| Compound | Symmetry | System | Method | Remark | Result |
|---|---|---|---|---|---|
| orthorhombic CaCl2(100) grown on monoclinic BiSe2(10-1), coincidence cell 2 | - | - | r2SCAN+rVV10 with HSE06 band edges | - | valence band step from BiSe2 to CaCl2 -2.87 eV; conduction band step from BiSe2 to CaCl2 3.23 eV |
| tetragonal MoO2(100)/orthorhombic AlGaN2(100) [wurtzite (11-20)] Schottky contact, coincidence cell 2 | - | - | r2SCAN+rVV10 with HSE06 band edges | this method failed a lab check: a barrier's change between two metals on one substrate | Schottky barrier Φn 2.30 eV; Schottky barrier Φp 2.09 eV |
| film of fcc Au(100) on monoclinic Y2SiO5(10-1) | - | - | r2SCAN+rVV10 | this method failed a lab check: work of separation | separation work 0.734 J m⁻² |
| film of cubic C(110) on cubic ScNiBi(110) | - | - | r2SCAN+rVV10 | - | smallest cross-interface atomic separation 2.09 Å |
| P-6m2 WN(10-10) on Fm-3m Li3Sb(100) | - | - | r2SCAN+rVV10 | this method failed a lab check: work of separation | separation work 0.881 J m⁻² |
| film of cubic Rb2O(110) on tetragonal ScVO4(101) | - | - | r2SCAN+rVV10 | - | separation work 2.00 J m⁻²; smallest cross-interface atomic separation 1.89 Å; interface dipole potential step ΔV -1.81 eV |
| C15 NdPt2(110)/tetragonal InGaP2(112) [zincblende (110)] Schottky contact | - | - | r2SCAN+rVV10 with HSE06 band edges | this method failed a lab check: a barrier's change between two metals on one substrate; 4f levels left out | Schottky barrier Φn 0.889 eV; Schottky barrier Φp 0.892 eV |
| Fm-3m CoSi2(111) on Cmc21 MoP2(111), fit 2 | - | - | r2SCAN+rVV10 | - | separation work 2.32 J m⁻²; smallest cross-interface atomic separation 2.23 Å; junction contact potential 0.299 eV |
| Ti4La3O12 | Pmm2, orthorhombic | - | r2SCAN meta-GGA | - | density 5.64 g/cc; ΔE vs. competing phases 24 meV atom⁻¹; cohesive energy of the solid 6.96 eV/atom; D(EF) 0.28 per eV per atom |
| Pm-3m KMgF3(100) on I4/mmm K2MgH4(001) | - | - | r2SCAN+rVV10 with HSE06 band edges | - | valence band step from K2MgH4 to KMgF3 -4.08 eV; conduction band step from K2MgH4 to KMgF3 1.11 eV |
| Ta3C2 | P-3m1 | - | r2SCAN meta-GGA | - | E_form -0.7 eV/atom |
| Hg0.3125Zn0.375Cd0.3125S0.375Se0.5Te0.125/Hg0.125Zn0.5Cd0.375Se (substrate: InP(001)) | - | - | HSE06 + SOC | - | conduction band step from Hg0.3125Zn0.375Cd0.3125S0.375Se0.5Te0.125 to Hg0.125Zn0.5Cd0.375Se 0.260 eV; valence band step from Hg0.125Zn0.5Cd0.375Se to Hg0.3125Zn0.375Cd0.3125S0.375Se0.5Te0.125 0.194 eV; calculated bandgap of Hg0.3125Zn0.375Cd0.3125S0.375Se0.5Te0.125 1.03 eV; calculated bandgap of Hg0.125Zn0.5Cd0.375Se 1.49 eV |
| film of cubic NaF(100) on hexagonal MgTe(10-10), coincidence cell 2 | - | - | r2SCAN+rVV10 | - | separation work 0.401 J m⁻²; smallest cross-interface atomic separation 1.93 Å; interface dipole potential step ΔV -2.79 eV |
| film of cubic ZrRu(110) on cubic CaO(100) | - | - | r2SCAN+rVV10 | this method failed a lab check: work of separation | separation work 1.07 J m⁻² |
| film of antifluorite Mg2Si(110) on rhombohedral RbLaO2(10-14) | - | - | r2SCAN+rVV10 | - | separation work 0.829 J m⁻²; smallest cross-interface atomic separation 1.95 Å; interface dipole potential step ΔV 2.68 eV |
| film of fcc Pt(111) on orthorhombic BiTi8O7(010), coincidence cell 2 | - | - | r2SCAN+rVV10 | - | separation work 3.74 J m⁻²; smallest cross-interface atomic separation 2.44 Å; junction contact potential 2.69 eV |
| orthorhombic Ag2GeS3(110) grown on layered antiperovskite Na4OI2(001) | - | - | r2SCAN+rVV10 with HSE06 band edges | - | valence band step from Na4OI2 to Ag2GeS3 0.160 eV; conduction band step from Na4OI2 to Ag2GeS3 -1.94 eV |
| 1L-α-In2Se3 (octahedral In down) on a Mo(100) electrode | - | - | r2SCAN+rVV10 with HSE06 band edges | the sheet didn't stay whole; this method failed a lab check: a barrier's change between two contacts, against spectra | Schottky barrier Φn 0.0797 eV; Schottky barrier Φp 1.46 eV |
| Fm-3m Al(111) on Aea2 Si2CN4(100) | - | - | r2SCAN+rVV10 | this method failed a lab check: work of separation | separation work 1.36 J m⁻² |
| hexagonal AlN(10-10) grown on orthorhombic Ge2ON2(010), coincidence cell 2 | - | - | r2SCAN+rVV10 with HSE06 band edges | - | valence band step from Ge2ON2 to AlN 0.265 eV; conduction band step from Ge2ON2 to AlN 1.45 eV |
| film of tetragonal Ba2Nb5O9(001) on cubic BaZrO3(100) | - | - | r2SCAN+rVV10 | this method failed a lab check: work of separation | separation work 2.66 J m⁻² |
| AlSb0.75As0.25/ZnTe (substrate: GaSb(110)) | - | - | HSE06 + SOC | - | valence band step from ZnTe to AlSb0.75As0.25 0.327 eV; calculated bandgap of AlSb0.75As0.25 1.46 eV; calculated bandgap of ZnTe 1.95 eV |
| 2D heterostructure WTeS/WTe2 | - | - | r2SCAN+rVV10 | - | binding energy Eb 17.9 meV/Å^2; interlayer separation 3.62 Å; potential step due to the interface dipole 0.137 eV |
| LuBN2 | R-3c, rhombohedral | partner: Ag(001) | r2SCAN meta-GGA | - | W_adh with Ag(001) (DFT, r²SCAN) 0.98 J m⁻² |